Calculations on vacancy-mediated scandium diffusion in Nb (Im-3m, #229) (substituting for Nb, as a complex with a vacant Nb site) with r2SCAN yield a Q_B(Sc, TS) from Bader charge analysis of 1.32 e, a m_Sc at the TS of 0 Bohr magnetons, a transition-state relaxation volume of -4.0 Å³ and a minimum Sc-Nb distance at the transition state of 2.89 Å.
With r2SCAN, we obtain for the scandium-tantalum pair (Sc_{Hf}–Ta_{Hf}) in monoclinic HfO2 (P2_1/c, #14) (charge 0, atom: Sc with 7 O at 2.05 to 2.30 Å, part of the defect) a ground-state partial charge on scandium from Bader analysis of 2.12 e.
With r2SCAN, we obtain for scandium substituting for silicon (Sc_{Si}) in niobium silicide (NbSi2) (P6_222, #180) a Bader charge on Sc of 1.39 e, a local magnetic moment on Sc of 0 Bohr magnetons, an Ω_rel of 10.0 Å³, a closest Sc-Si contact of 2.66 Å and a closest Sc-Nb contact of 2.75 Å.
Calculations on cleavage through a sheet of Sc on Co sites in the (111) plane of CoSi2 (Fm-3m) (fluorite-type structure, 2.05 Sc per nm² or 1 per 4 primitive cells of the plane, neutral cell, cut between atomic planes 1.53 Å apart, with Si outermost on both sides, with Sc in the crystal before cleaving) with r2SCAN yield a Bader charge on Sc of 1.34 e, a closest Sc-Si contact of 2.596 Å and an out-of-plane expansion at the sheet of 0.13 Å.
Calculations on vacancy-mediated scandium diffusion in titanium silicide (TiSi2) (Fddd, #70) (substituting for Ti, as a complex with a vacant Ti site, axes ordered a < b < c) with r2SCAN yield a Q_Bader(Sc), lowest-energy state of 1.39 e, a magnetic moment of the scandium atom in the minimum-energy configuration of 0 Bohr magnetons, a ground-state relaxation volume of 3.6 Å³, a nearest scandium-silicon separation in the lowest-energy state of 2.60 Å and a nearest scandium-titanium separation in the lowest-energy state of 3.17 Å.